Simulation summary

Q: What does r2SCAN give for La₃InS₆ (R3, rhombohedral)?
A: The static relative permittivity is 18.1.

Task: estimate the r2SCAN result for Ba₃SrGe₂Se₈ (Pm, monoclinic) (remark: doubtful).
Answer: electron band mass 0.48 m_0

Task: estimate the HSE06 result for Rh4GaAlSn2 (Pmmm).
Answer: theoretical band-gap energy 0.00 eV

Task: estimate the PET-MAD-S 1.6 (machine-learned potential) result for Y4Zr4PbSb3 (I4mm).
Answer: Hill-averaged shear modulus GH 34.57 GPa, Young's modulus (Voigt–Reuss–Hill average) 88.78 GPa, max. Γ phonon freq. (computed cell) 214.7 cm^-1, energy relative to the composition-weighted average of YZrPb and YZrSb in their P4/nmm forms 5.298 meV atom⁻¹, Poisson's ratio (Voigt–Reuss–Hill average) 0.284 and longitudinal wave velocity of the polycrystalline aggregate 4.080 km s⁻¹

Task: estimate the HSE06 result for ScGeSbTe4 (R3m) (+3% biaxial strain in the (0001) plane).
Answer: theoretical direct band gap 0.477 eV

Q: What does r2SCAN give for TaAu₃ (P4/mmm, tetragonal)?
A: The ab-plane ρ × λ is 7.730 10⁻¹⁶ Ω m² and the ρ0 × λ (∥ c) is 13.74 10⁻¹⁶ Ω m².

Q: What does PET-MAD-S 1.6 (machine-learned potential) give for In5GaAs3PSb2 (P1)?
A: The lowest zone-center optical phonon frequency (negative if imaginary) is 46.36 cm^-1.

In the lab, As2Se3 (amorphous) shows an optical gap of 1.8 eV (bulk glass).
Task: estimate the PBEsol+D3(BJ) result for As₂Se₃ (C2/m, monoclinic).
Answer: theoretical band-gap energy 0.18 eV